compound; case; functional; remark; result
Mn_Mo–H_ad defect pair in a free-standing trigonal-prismatic (2H) MoSe2 monolayer; -; rev-vdW-DF2; such values missed their lab check; "(-/2-) double acceptor level above the valence band 2.33 eV; (-/2-) double acceptor level below the conduction band -0.84 eV; defect level ε(-1/-2) with respect to the vacuum level -3.20 eV"
In2O3 with an amorphous structure; "O atom (bonded to 3 In; 3.04 Å from the defect) at an O vacancy holding two H (charge 0; as two H on metals; the missing O was bonded to 3 In; nearest metals In at 2.2 Å, In at 2.3 Å, In at 2.4 Å, In at 3.2 Å and In at 3.2 Å)"; LAK on r²SCAN geometries; "such values missed their lab check; a learned potential made the glass"; NQCC C_Q for ¹⁷O -3.08 MHz
hydroxylated monoclinic ZrO2(-111), with 4.5 bridging OH per nm²; "C atom (bonded to 3 H and C; one of 4 alike) of intact adsorbed SiH2(NEt2)2, coverage 0.75 per nm²"; r²SCAN on r²SCAN+rVV10 geometries; a bond of the surface opens; "ground-state q_Bader(C) -0.01 e; Bader charge on core-ionised C, counting the hole's positive charge -1.11 e; Bader electron gain ΔN of the adsorbate in response to core ionization (overestimates the transferred charge) 0.14; spread of the C 1s initial-state shifts across like atoms (highest minus lowest) 0.27 eV"
alpha-aluminum oxide; substitutional In impurity at the Al site, total magnetic moment 1 μB for q = +1 and 0 μB for q = 0; DD-r²SCAN; "from an extrapolated curve; such barriers missed their lab check, and real ones can be far lower"; "classical hole capture barrier at charge 0 from the configuration coordinate diagram 0.00 eV; Eb (Marcus), hole capture, q = 0 0.01 eV"
aluminum arsenide; C–Si complex (C_As–Si_Al), charge 0, atom: C with 1 Si at 1.90 Å and 3 Al at 2.08 Å, part of the defect; PBEsol ΔSCF on r²SCAN geometries; "such values missed their lab check; one k-point can split like atoms by about 0.3 eV"; C 1s BE shift referenced to the carbon-on-arsenic defect with charge -1 0.91 eV
single O2 molecule on free-standing monolayer hexagonal BN with a four-atom nanopore centred on a missing N, rimmed by 6 atoms each with one H; translocation transition state; r²SCAN+rVV10; -; "pore dilation (average lateral displacement of the closest sheet atoms away from the guest species) 0.10 Å; greatest distance by which a membrane atom is displaced 0.35 Å; strain energy of the sheet 0.20 eV; M_tot (spin) 2 μ_B"
clean (10-10) surface of wurtzite ZnO; "surface Zn atom (bonded to 3 O, and to O of the adsorbate; level with the adsorbate-free surface's top heavy atom; one of 4 alike) beside the adsorbed product of the step Ti(OiPr)4 → Ti(OiPr)3* + OiPr*, 0.75 nm⁻² coverage"; r²SCAN on r²SCAN+rVV10 geometries; the product may have lower forms; "ground-state q_Bader(Zn) 1.28 e; Bader charge on core-ionised Zn, counting the hole's positive charge 1.87 e; spread of the Zn 2p3/2 initial-state shifts across like atoms (highest minus lowest) 0.50 eV"
the reaction SiH3N(CH3)2* → SiH2N(CH3)2* + H* on Si-terminated CoSi2(111) precovered with 3.4 acac per nm²; 1.49 nm² cell, acac: acetylacetonate; r²SCAN+rVV10//rev-vdW-DF2; "the same calculation in rev-vdW-DF2 missed its lab check on clean surfaces' barriers; the layer has a lower arrangement that the search missed; the surface itself rearranges; counts from the reactant's rearranged layer; the top may be too high, as its layer is in a higher form than the reactant's; the clean surface was searched harder than the layer; it binds differently on the clean surface; the clean surface's cell may differ in width; the clean surface's value is doubtful"; difference in gas-referenced transition-state energy between the covered and clean surfaces (covered − clean) 1.99 eV